[DFT (r2SCAN)] FrBH₄ (space group F4̄3m): electrons per atom (filled shells, B 2p) = 2.9, band centre from the valence band top (filled shells, B 2p) = -0.29 eV, electrons per atom (filled shells, H 1s) = 1.0, band centre from the valence band top (filled shells, H 1s) = -1.54 eV
[DFT (r2SCAN)] Rh₂AgSn₄ (space group R3̄m): electrons per atom (filled shells, Sn 5p) = 2.5, band centre from the Fermi level (filled shells, Sn 5p) = -3.30 eV
[r²SCAN+rVV10] Sr₂TlN (space group Cmcm): electrons per atom (filled shells, Tl 6s) = 1.6, band centre from the Fermi level (filled shells, Tl 6s) = -6.19 eV, electrons per atom (filled shells, Tl 6p) = 2.2, band centre from the Fermi level (filled shells, Tl 6p) = -1.37 eV, electrons per atom (filled shells, N 2p) = 4.8, band centre from the Fermi level (filled shells, N 2p) = -0.98 eV
[DFT (r2SCAN)] AcRuTlH6 (space group P3m1): electrons per atom (filled shells, Ac 6d) = 1.9, band centre from the valence band top (filled shells, Ac 6d) = -3.71 eV, electrons per atom (filled shells, Ac 5f) = 0.5, band centre from the valence band top (filled shells, Ac 5f) = -2.97 eV, electrons per atom (filled shells, Ru 4d) = 7.4, band centre from the valence band top (filled shells, Ru 4d) = -1.95 eV
[DFT (r2SCAN)] La₂GaSbO₇ (space group Imma): electrons per atom (filled shells, Ga 4p) = 0.8, band centre from the valence band top (filled shells, Ga 4p) = -3.12 eV, electrons per atom (filled shells, Sb 5s) = 0.7, band centre from the valence band top (filled shells, Sb 5s) = -8.03 eV, electrons per atom (filled shells, Sb 5p) = 1.1, band centre from the valence band top (filled shells, Sb 5p) = -4.68 eV
[DFT (r2SCAN)] RbGd3F10 (space group P63mc): electrons per atom (filled shells, Rb 4p) = 6.0, band centre from the valence band top (filled shells, Rb 4p) = -6.73 eV, electrons per atom (filled shells, Gd 5d) = 0.9, band centre from the valence band top (filled shells, Gd 5d) = -2.33 eV, electrons per atom (filled shells, Gd 4f) = 7.0, band centre from the valence band top (filled shells, Gd 4f) = -0.61 eV
[DFT (r2SCAN)] Mg₃(PO₄)₂-III: electrons per atom (filled shells, P 3p) = 1.0, band centre from the valence band top (filled shells, P 3p) = -4.94 eV, electrons per atom (filled shells, O 2p) = 5.2, band centre from the valence band top (filled shells, O 2p) = -2.65 eV
[r²SCAN+rVV10] Ba₂CuAs₃ (space group Fmmm): electrons per atom (filled shells, Ba 5p) = 6.0, band centre from the Fermi level (filled shells, Ba 5p) = -13.46 eV, electrons per atom (filled shells, Cu 3d) = 9.7, band centre from the Fermi level (filled shells, Cu 3d) = -3.20 eV, electrons per atom (filled shells, As 4s) = 1.8, band centre from the Fermi level (filled shells, As 4s) = -10.56 eV
[DFT (r2SCAN)] MnNi₄Si (space group C2/m): electrons per atom (filled shells, Mn 3d) = 5.7, band centre from the Fermi level (filled shells, Mn 3d) = -2.97 eV, electrons per atom (filled shells, Ni 3d) = 8.9, band centre from the Fermi level (filled shells, Ni 3d) = -2.11 eV, electrons per atom (filled shells, Si 3p) = 3.2, band centre from the Fermi level (filled shells, Si 3p) = -4.93 eV
[DFT (r2SCAN)] Sc₃MnGa₃Ge₂ (space group P6̄2m): electrons per atom (filled shells, Sc 3d) = 1.9, band centre from the Fermi level (filled shells, Sc 3d) = -2.20 eV, electrons per atom (filled shells, Mn 3d) = 5.8, band centre from the Fermi level (filled shells, Mn 3d) = -2.61 eV, electrons per atom (filled shells, Ga 4s) = 1.1, band centre from the Fermi level (filled shells, Ga 4s) = -7.09 eV
[DFT (r2SCAN)] Y₃Ni₇Pd₂ (space group R3̄m): electrons per atom (filled shells, Y 4d) = 2.2, band centre from the Fermi level (filled shells, Y 4d) = -2.66 eV, electrons per atom (filled shells, Ni 3d) = 8.9, band centre from the Fermi level (filled shells, Ni 3d) = -1.82 eV, electrons per atom (filled shells, Pd 4d) = 9.3, band centre from the Fermi level (filled shells, Pd 4d) = -3.36 eV
[DFT (r2SCAN)] Mg₂IrZn (space group Pmmn): electrons per atom (filled shells, Ir 5d) = 8.7, band centre from the Fermi level (filled shells, Ir 5d) = -2.39 eV, electrons per atom (filled shells, Zn 3d) = 10, band centre from the Fermi level (filled shells, Zn 3d) = -7.56 eV
[DFT (r2SCAN)] MgCrON (space group P4/mmm): electrons per atom (filled shells, Cr 3d) = 4.3, band centre from the Fermi level (filled shells, Cr 3d) = -2.97 eV, electrons per atom (filled shells, O 2p) = 5.1, band centre from the Fermi level (filled shells, O 2p) = -5.94 eV, electrons per atom (filled shells, N 2p) = 4.7, band centre from the Fermi level (filled shells, N 2p) = -2.35 eV
[DFT (r2SCAN)] SrMgAu₂Ge₂ (space group P3̄m1): electrons per atom (filled shells, Au 5d) = 9.7, band centre from the Fermi level (filled shells, Au 5d) = -5.31 eV, electrons per atom (filled shells, Ge 4s) = 1.7, band centre from the Fermi level (filled shells, Ge 4s) = -8.76 eV, electrons per atom (filled shells, Ge 4p) = 3.6, band centre from the Fermi level (filled shells, Ge 4p) = -3.04 eV
[DFT (r2SCAN)] TlBiW₂O₈ (space group C2/c): electrons per atom (filled shells, Tl 6s) = 1.9, band centre from the valence band top (filled shells, Tl 6s) = -2.47 eV, electrons per atom (filled shells, Tl 6p) = 0.5, band centre from the valence band top (filled shells, Tl 6p) = -3.35 eV, electrons per atom (filled shells, Bi 6s) = 1.8, band centre from the valence band top (filled shells, Bi 6s) = -7.86 eV
[r²SCAN+rVV10] K2TeSe (space group Pnma): electrons per atom (filled shells, K 3p) = 6.0, band centre from the valence band top (filled shells, K 3p) = -14.06 eV, electrons per atom (filled shells, Te 5s) = 1.9, band centre from the valence band top (filled shells, Te 5s) = -10.07 eV, electrons per atom (filled shells, Te 5p) = 4.6, band centre from the valence band top (filled shells, Te 5p) = -1.72 eV